Calculated properties

Calculations on a sheet of In2Te3 (two layers, parallel, Te over Te) with PBE+D3(BJ) yield a lattice constant a of 4.211 Å, a mean distance to the nearest neighbour of 2.932 Å, a height between the outermost atoms of 17.82 Å and a spacing of the two layers' centres of 10.77 Å. With SevenNet-0 (machine-learned potential), we obtain for Li2TaNbO6 (R3) (2 + 2 superlattice) a volume of 11.0 Å³ per atom.